{"formula": "LaAuGa2", "sg": "#63", "xc": "r2SCAN meta-GGA", "field gradient's asymmetry (La)": 0.04, "field gradient Vzz (Au) [×10²¹ V/m²]": 1.74, "field gradient's asymmetry (Au)": 0.20}
{"formula": "MoIrPt2", "sg": "#25", "xc": "r2SCAN meta-GGA", "field gradient's asymmetry (Mo)": 0.47, "field gradient Vzz (Ir) [×10²¹ V/m²]": -3.26, "field gradient's asymmetry (Ir)": 0.04}
{"formula": "Nd2Sb", "sg": "#139", "xc": "r2SCAN+rVV10", "field gradient's asymmetry (Sb)": 0.00}
{"formula": "CsTl2HgCl5", "sg": "#140", "xc": "r2SCAN+rVV10", "field gradient's asymmetry (Tl)": 0.48}
{"formula": "Ir2InB", "sg": "#44", "xc": "r2SCAN meta-GGA", "field gradient's asymmetry (B)": 0.19}
{"formula": "LuPt2B", "sg": "#180", "xc": "r2SCAN meta-GGA", "field gradient's asymmetry (B)": 0.16}
{"formula": "Pd4Ag4Au5", "sg": "#87", "xc": "r2SCAN meta-GGA", "field gradient's asymmetry (Ag)": 0.19}
{"formula": "NiFe2Te2", "sg": "#72", "xc": "r2SCAN+rVV10", "field gradient's asymmetry (Ni)": 0.17}
{"formula": "FePt3Ga", "sg": "C2/c", "xc": "r2SCAN meta-GGA", "field gradient's asymmetry (Fe)": 0.11}
{"formula": "Sr2Pt4CuSb3", "sg": "#115", "xc": "r2SCAN meta-GGA", "field gradient's asymmetry (Sr)": 0.13}
{"formula": "Ni2Rh4IrPt", "sg": "#123", "xc": "r2SCAN meta-GGA", "field gradient's asymmetry (Rh)": 0.10, "field gradient Vzz (Ir) [×10²¹ V/m²]": -4.63, "field gradient's asymmetry (Ir)": 0.00, "quadrupole coupling size (Ir) [MHz]": 91.4, "highest NQR line (Ir) [MHz]": 45.7}
{"formula": "La2Au4Al3", "sg": "#64", "xc": "r2SCAN meta-GGA", "field gradient's asymmetry (La)": 0.78}